First-principles data

Calculations on the reaction Ni(CH2CHCH2)(Cp)* → Ni(CH2CHCH)(Cp)* + H* on Ni/Si-terminated NiSi(111) precovered with 2.6 Si per nm² (1.16 nm² cell) with harmonic transition-state theory on r²SCAN+rVV10//rev-vdW-DF2 (remark: the same calculation in rev-vdW-DF2 missed its lab check on clean surfaces' barriers; may be too fast, as any rise to the separated fragments isn't counted) yield a log10 of the forward rate constant in s⁻¹ (200 °C) of 1.6, a log10 of the forward rate constant in s⁻¹ (300 °C) of 3.7 and a log10 of the forward rate constant in s⁻¹ (400 °C) of 5.1.

Calculations on Ge-doped InGaZnO$_4$ (R3m, 4% of Ga sites, 4.9×10²⁰ cm⁻³) (crystal with separate Ga and Zn layers, neutral dopants in a periodic supercell, undoped r2SCAN lattice parameters, without SOC) with TASK on r²SCAN geometries (remark: not checked against measurements) yield a shift of the valence band edge on doping (aligned at the host's cores) of -0.022 eV, a spectral weight kept by the valence band edge of 97 %, a share of the valence band edge on Ge of 0.0 %, a shift of the conduction band edge on doping (aligned at the host's cores) of -0.084 eV, a spectral weight kept by the conduction band edge of 99 % and a share of the conduction band edge on Ge of 1.9 %.

With HSE06 + one-dimensional multiphonon theory, we obtain for $\mathrm{V_{Ga}}$–$\mathrm{Hf_{Ga}}$ in monoclinic Ga$_2$O$_3$ (first Ga site 4-coordinate by O, mean 1.84 Å, second Ga site 4-coordinate by O, mean 1.84 Å, spin-only moments 1 μB (charge -1) and 0 μB (charge -2), charge -2 in a higher-lying local minimum) (remark: it has rearranged away from the named sites; one charge is never the lowest (negative U); the carrier changes its orbital on the way; such values missed their lab check badly, and real capture can be far faster) a direct multiphonon capture cross-section at 300 K (electron capture at charge -1) of 4.7e-19 cm², a direct multiphonon capture cross-section at 150 K (electron capture at charge -1) of 7.3e-20 cm², a direct multiphonon capture cross-section at 450 K (electron capture at charge -1) of 1.3e-18 cm², a direct multiphonon capture coefficient at 300 K (electron capture at charge -1) of 1e-11 cm³/s and an activation energy of the capture cross-section near 300 K (electron capture at charge -1) of 0.07 eV.

Calculations on atomic O adsorbed on Ru(10-15) precovered with 8.9 O per nm² (1.69 nm² cell) with r²SCAN+rVV10//rev-vdW-DF2 (remark: the same calculation in rev-vdW-DF2 missed its lab check on clean surfaces; the layer rearranges into a lower form than its reference; the search may have missed a lower arrangement of the layer) yield a formation energy (against H2O(g) and H2(g)) of 0.27 eV.

With r2SCAN, we obtain for the P21/c phase of Hf$_{0.5}$Zr$_{0.5}$O$_2$ (epitaxially strained to the (011) plane of the polar phase at 0% biaxial strain, in its own lowest-energy orientation, single Hf$_{16}$Zr$_{16}$O$_{64}$ SQS) (remark: not checked against measurements) an energy relative to the polar Pca21 film of 48.2 meV per formula unit.

With rev-vdW-DF2, we obtain for atomic N on the Al-terminated NiAl(100) surface (1.5 N atoms/nm², most stable site) a vibrational frequency of N in the fixed host (lowest of three modes) of 372 cm⁻¹, a vibrational frequency of N in the fixed host (middle of three modes) of 394 cm⁻¹ and a vibrational frequency of N in the fixed host (highest of three modes) of 407 cm⁻¹.

Calculations on c-[C(CHCH$_3$)CH(O)CHCHCH]* + O* → c-[C(CHCH$_2$)CH(O)CHCHCH]* + OH* on Rh(100) with RPBE//rev-vdW-DF2 (remark: not checked against measurements) yield a reaction energy (each species adsorbed separately) of -0.33 eV.

Calculations on the gas-phase protolysis BBr(OCH3)2 + CH3OH → B(OCH3)3 + HBr with transition-state theory with Eckart tunneling on PW6B95-D3(BJ)//ωB97X-D3(BJ) (remark: the same calculation in ωB97M-V missed its lab check on rates; overstated, as the saddle lies below the reactants) yield a log10 of the rate constant in cm³ molecule⁻¹ s⁻¹ (100 °C, high-pressure limit) of -16.5, a log10 of the rate constant in cm³ molecule⁻¹ s⁻¹ (200 °C, high-pressure limit) of -16.2, a log10 of the rate constant in cm³ molecule⁻¹ s⁻¹ (300 °C, high-pressure limit) of -16.0 and a log10 of the rate constant in cm³ molecule⁻¹ s⁻¹ (400 °C, high-pressure limit) of -15.8.

With r²SCAN+rVV10, we obtain for a 5-atom Fe cluster on monolayer WS2 (lowest form found, unreacted with the surface) (remark: this method missed its lab check) a binding energy per atom against isolated adatoms (positive if bound) of 1.02 eV, an energy to detach one atom as an isolated adatom of 1.55 eV, an energy per atom relative to the bulk metal of 2.22 eV and a binding energy per atom against free atoms (positive if bound) of 2.67 eV.

Calculations on $\mathrm{N_{O}}$–$\mathrm{B_{Mg}}$ in B1 MgO (q = 0) with r2SCAN (remark: such values missed their lab check) yield an initial-state O 1s binding-energy shift from the perfect crystal (mean over 2 atoms 1.9 Å from the defect's centre) of 1.40 eV, an initial-state O 1s binding-energy shift from the perfect crystal (one atom 2.7 Å from the defect's centre) of -0.01 eV, an initial-state O 1s binding-energy shift from the perfect crystal (mean over 2 atoms 2.9 Å from the defect's centre) of -0.90 eV, an initial-state O 1s binding-energy shift from the perfect crystal (mean over 2 atoms 3.1 Å from the defect's centre) of -0.02 eV and an initial-state O 1s binding-energy shift from the perfect crystal (one atom 3.5 Å from the defect's centre) of -0.81 eV.

With rev-vdW-DF2, we obtain for the Si$_2$H$_6$ adsorbate on the Si termination of TaSi$_2$(10-12) with an existing N(CH$_3$)$_2$ adlayer (3.9 N(CH$_3$)$_2$ nm⁻²) (in-plane cell area 1.53 nm²) (remark: this method missed its lab check on clean surfaces; an adsorbed state may be short-lived; an adsorbate has partly split; it may split as it lands; it binds differently on the clean surface) a change in adsorption energy from the clean surface (positive if weaker) of 1.07 eV.

Calculations on $\mathrm{Y_{Zr}}$–$\mathrm{Y_{Zr}}$ in monoclinic ZrO$_2$ (#14) (charge -1, spin 1/2, about C1 symmetry, nucleus: O with 2 Zr at 2.00 to 2.14 Å and 1 Y at 2.18 Å, 2.87 Å from the atom with the most spin) with DD-PBE0 on HSE06 geometries (remark: this charge is never the stable one) yield an isotropic ¹⁷O hyperfine coupling a of -6.77 MHz, an axial ¹⁷O hyperfine coupling b (A∥ = a + 2b) of -6.41 MHz, a quadrupole coupling eQVzz/h of ¹⁷O of -1.15 MHz and a net spin on the atom (in its Voronoi cell) of 0.036 electrons.